Simulation summary

According to r2SCAN+rVV10, the etch step (*NH)SiF(CH3)2 + HCl(g) → *NH2 + SiClF(CH3)2(g) (HCl breaking the last Si-N back bond) on low-cristobalite SiO2(101) carrying 4.9 single silanol (≡Si–OH) sites per nm² (1.63 nm² surface cell) has a highest occupied level of the slab (before the step, relative to vacuum) of -7.14 eV, a lowest unoccupied level of the slab (before the step, relative to vacuum) of -1.13 eV, a highest occupied level of the slab (after the step, with any gaseous product gone, relative to vacuum) of -7.46 eV and a lowest unoccupied level of the slab (after the step, with any gaseous product gone, relative to vacuum) of -1.41 eV.

According to r2SCAN+rVV10, the etch step (*Si)Ge(OH)3 + H2O(g) + H2O(g) → *SiH + Ge(OH)4(g) + H2O(g) (H2O breaking the last Ge-Si back bond, with a second H2O as the proton's relay; once the site has reacted with 2 H2O) on H-covered Si0.5Ge0.5(100) surface (2×1, 1 H on each dimer atom) (four-coordinate Ge site, Ge-O = 1.78/1.79/1.80 Å and Ge-Si = 2.40 Å in the initial state, 2.40 Å bond dissociates, 1.22 nm² periodic cell) (remark: its k-points omit Γ, so the gap may be too wide; may include the relief of strain in an etched pit; one random arrangement of the alloy) has a highest occupied level of the slab (after the step, with any gaseous product gone, relative to vacuum) of -5.09 eV and a lowest unoccupied level of the slab (after the step, with any gaseous product gone, relative to vacuum) of -3.26 eV.

At the r2SCAN+rVV10 level, the reaction O-AlMeCl* + O → O-AlCl(CH2)* + OH (hydrogen abstraction by a radical; following O-H* + AlMe2Cl → O-AlMeCl* + CH4; the grafted Al is bonded to one O and two OH of the surface) on hydroxylated α-Al2O3(0001) with 15.3 bridging OH per nm² (1.37 nm² supercell) shows a highest occupied level of the slab (after the step, with any gaseous product gone, relative to vacuum) of -5.72 eV, a lowest unoccupied level of the slab (after the step, with any gaseous product gone, relative to vacuum) of -2.81 eV and a change in the cell's outward dipole (after the step, with any gaseous product gone, from the surface before the step) of 0.03 e Å.

At the r2SCAN+rVV10 level, the reaction N-H* + Ge(OMe)4 → N-Ge(OMe)3* + MeOH (first ligand exchange) on (0001)-oriented beta-Si3N4 with surface concentrations of 6.0 NH2/nm2 and 6.0 NH/nm2 (1.50 nm² supercell) shows a highest occupied level of the slab (after the step, with any gaseous product gone, relative to vacuum) of -4.28 eV, a lowest unoccupied level of the slab (after the step, with any gaseous product gone, relative to vacuum) of -0.58 eV and a change in the cell's outward dipole (after the step, with any gaseous product gone, from the surface before the step) of -0.03 e Å.

At the r2SCAN+rVV10 level, the etch step (*Ge)GeH2(OH) + HF(g) + H2O(g) → *GeH + GeH2F(OH)(g) + H2O(g) (HF breaking the last Ge-Ge back bond, with H2O as the proton's relay) on H/Ge(111) at a coverage of one H on every top-layer Ge atom (1.25 nm² surface cell) (remark: its k-points omit Γ, so the gap may be too wide) shows a highest occupied level of the slab (before the step, relative to vacuum) of -4.89 eV, a lowest unoccupied level of the slab (before the step, relative to vacuum) of -3.41 eV, a highest occupied level of the slab (after the step, with any gaseous product gone, relative to vacuum) of -4.69 eV and a lowest unoccupied level of the slab (after the step, with any gaseous product gone, relative to vacuum) of -3.20 eV.